Calculated properties

## WMoBa2O8 [I-4], (1+1) SL
PBEsol results
remark: doubtful
directionally averaged hole effective mass (harmonic mean): 3.030 m₀

## Er2SbSe [R-3m]
SevenNet-0 (machine-learned potential) results
ΔHf: -1.46 eV per atom

## CsGeClBr2 [P4mm]
PBEsol results
directionally averaged hole effective mass (harmonic mean): 0.059 m₀

## GaOs4 [I4/m]
optPBE-vdW results
ΔHf: 0.24 eV per atom

## Sr2Cu2AlGaN2 [P21/m], 2 + 2 superlattice
PET-MAD-S 1.6 (machine-learned potential) results
average volume per atom: 17.2 Å^3/atom

## GaInAsSb [P2221]
r2SCAN+D3(BJ) results
remark: doubtful: it includes the strain energy of another functional's geometry
ΔHf: -0.26 eV per atom

## Ga2Co2Mn2TiZr [P-4m2], (1+1) SL
mBEEF results
remark: doubtful: it includes the strain energy of another functional's geometry
ΔHf: -0.28 eV per atom

## CaPd2GeSi [P4/nmm]
r2SCAN results
average volume per atom: 18.1 Å^3/atom

## Ni3Fe3C2 [P321], (1+1) SL
PBEsol results
average volume per atom: 9.6 Å^3/atom

## Ti2PSe2, freestanding sheet
LDA results
remark: doubtful: it includes the strain energy of another functional's geometry
ΔHf: -1.16 eV per atom

## MoWFe6 [Amm2], 1 + 1 superlattice
r2SCAN results
remark: doubtful
magnetic moment per atom: 1.59 μ_B/atom

## InAlAg2La [I4mm], (3+3) SL
PBEsol results
average volume per atom: 22.3 Å^3/atom

## 3C-germanium carbide
r2SCAN results
average volume per atom: 11.9 Å^3/atom

## Cu3AsSe2S2 [P-42m], 2 + 2 superlattice
PBEsol results
average volume per atom: 19.6 Å^3/atom

## BaCaAu6Ga2 [P4mm], 1 + 1 superlattice
LDA results
density of electronic states g(E) within roughly 0.4 eV on either side of the Fermi level: 0.417 states/eV per atom

## Sr4GeSi3 [Pmm2]
PBEsol results
average volume per atom: 27.0 Å^3/atom